{"compound": "a-InGaZnO (In:Ga:Zn = 3:2:1)", "system": "O atom (neighbours In at 2.06 Å (which has 6 O), In at 2.13 Å (5 O), Zn at 2.14 Å (5 O), In at 2.37 Å (4 O); 3.51 Å from the defect) at an O vacancy holding one H (charge -1; as H on metal; the missing O was bonded to 2 In, 1 Ga and 1 Zn; nearest metals Ga at 1.6 Å, In at 2.1 Å, In at 2.2 Å, Zn at 2.9 Å and Zn at 3.0 Å)", "method": "DFT-r2SCAN", "remark": "such values missed their lab check; a learned potential made the glass; it may ionize in a larger cell; metals trap two of the electrons, and in HSE06 such forms are almost never as stable as charge +1", "C_Q(¹⁷O) [MHz]": -2.89, "EFG asymmetry parameter η": 0.34}
{"compound": "TiTaN2", "space_group": "I41/amd, no. 141", "system": "Pt_N, chemically ordered alloy", "method": "PBEsol on r²SCAN geometries", "remark": "not checked against measurements", "solution energy of Pt relative to bulk Pt and N2 [eV]": 6.21}
{"compound": "IrAl", "space_group": "Pm-3m, no. 221", "system": "vacancy-mediated Ru diffusion, Ir-site substitutional–vacancy pair, vacancy also on the Ir site", "method": "DFT-r2SCAN", "net atomic charge of Ru from Bader analysis, lowest-energy state [e]": -1.84, "local magnetic moment on Ru in the most stable configuration [μB]": 0, "ground-state relaxation volume [Å3]": -6.7, "minimum Ru-Al distance in the ground state [angstrom]": 2.56, "minimum Ru-Ir distance in the ground state [angstrom]": 3.00}
{"compound": "(111)-oriented TiN with one NH on every N site of the next growth layer", "system": "O atom (in CO2; bonded to C; accepting 2 H bonds from N) of reacted CO2 (turned into CHNO2 (with NH from the slab, on Ti)), θ = 1.08 nm⁻²", "method": "RPBE ΔSCF on r²SCAN+rVV10 geometries", "remark": "its lab check passed, but had no case like this; an idealized termination; other products may be lower", "O 1s binding energy (referenced to the Fermi level, calibrated to one measured line) [eV]": 530.81}
{"compound": "Ruddlesden-Popper Sr5Ti4O13 with 1 Ba for Sr in 2 formula units", "system": "stress-free, space group Amm2", "method": "r²SCAN+rVV10", "remark": "not checked against measurements; its symmetry isn't settled", "largest oxygen shift from the ideal position [angstrom]": 0.08}
{"compound": "single F-for-O substitution in an amorphous oxide with cation composition In:Ga:Zn = 2:3:1", "system": "mean value over the sites", "method": "HSE06 (relaxed in HSE06) + transition-state theory with r²SCAN prefactors", "remark": "a learned potential made the glass; not checked against measurements; a lower hop is often missed; one hop doesn't show how mobile it is", "log10 of the F jump frequency per second via the lowest-barrier path, q = +1, at 100 °C": -8.4, "log10 of the F jump frequency per second via the lowest-barrier path, q = +1, at 250 °C": -2.2, "log10 of the F jump frequency per second via the lowest-barrier path, q = +1, at 400 °C": 1.1}
{"compound": "rutile TiO2", "space_group": "P42/mnm", "system": "Al on Ti's site next to Ga on Ti's site, charge -2, atom: Ga with 6 O at 1.96 to 1.99 Å, part of the defect", "method": "DFT-r2SCAN", "ground-state partial charge on gallium from Bader analysis [e]": 2.02}
{"compound": "a-InGaZnO (In:Ga:Zn = 2:1:2)", "system": "Zn atom (bonded to 5 O; to 4 O without the defect; 3.27 Å from the defect) at an O vacancy with one H 3.2 Å away (charge -1; as H on metal; the missing O was bonded to 1 In, 1 Ga and 2 Zn; the metals nearest to the vacant site are Ga at 1.5 Å, In at 1.9 Å, Zn at 2.2 Å, In at 3.0 Å and In at 3.6 Å)", "method": "DFT-r2SCAN", "remark": "not checked against measurements; a learned potential made the glass; metals trap two of the electrons, and in HSE06 such forms are almost never as stable as charge +1; without the cell's charged background, about 0.2 eV higher per unit of positive charge; with the core hole its sign may differ", "initial-state contribution to the Zn 1s binding energy shift from the average over Zn atoms in the defect-free film [eV]": 0.08, "initial-state Zn 1s core-level binding energy shift relative to the same atom in the defect-free structure [eV]": -0.21}
{"compound": "Si(110), with one H on each top Si atom, then modified (added HF: 3.2 per nm²)", "system": "recoil ejection of H from the surface, kick along the outward normal to the H atom, which has 1 H-Si bond to the surface and lies 0.03 Å below the highest atom, 1.25 nm² cell at 0 K", "method": "r²SCAN molecular dynamics", "remark": "this method missed its lab check on differences between elements' cohesive energies; from the kinematics of one elastic head-on hit from behind, so not a sputtering threshold", "kinematic minimum of the He ion energy for producing the threshold recoil [eV]": 6.62, "kinematic minimum of the Ne ion energy for producing the threshold recoil [eV]": 23.5, "kinematic minimum of the Ar ion energy for producing the threshold recoil [eV]": 44.3, "kinematic minimum of the Kr ion energy for producing the threshold recoil [eV]": 90.6, "kinematic minimum of the Xe ion energy for producing the threshold recoil [eV]": 141, "lowest primary electron energy able to impart the threshold recoil [keV]": 1.95}
{"compound": "MgZnSe2", "space_group": "P-4m2, no. 115", "system": "Ta_Mg, ordered alloy, elemental reference states for all atomic chemical potentials", "method": "r²SCAN+rVV10 with HSE06 band edges", "remark": "not checked against measurements", "defect formation energy with EF halfway between the VBM and CBM [eV]": 3.38, "favored charge state for the Fermi level at the gap center [e]": 1}
{"compound": "orthorhombic (Pca2_1) HfO2(001) ferroelectric capacitor with Ti-terminated TiN(111) electrodes at zero bias", "system": "8 cation planes thick, rock-salt TiN strained to fit the film, abrupt single-domain model, polarization counted from cubic fluorite, with 1/2 O added and 1/2 H added for each outermost cation at its top interface, polarized toward the top interface", "method": "r²SCAN+rVV10", "remark": "not checked against measurements", "out-of-plane polarization change ΔPz from cubic fluorite to the film-center structure at zero field [μC/cm2]": 54.1, "electric displacement field at the center of the film [μC/cm2]": 54.2, "out-of-plane lattice strain in the center of the film relative to bulk under the same in-plane strain [%]": -0.1, "bulk ⟨Δz⟩ (mean out-of-plane polar cation–anion offset) [angstrom]": 0.29}
{"compound": "amorphous Ga-Zn oxide (Ga:Zn = 1:2)", "system": "Zn atom (bonded to 4 O at 1.84 to 2.17 Å), defect-free, quenched sample 3", "method": "r²SCAN with semicore states", "remark": "such values missed their lab check; a learned potential made the glass", "C_Q(⁶⁷Zn) [MHz]": -29.8}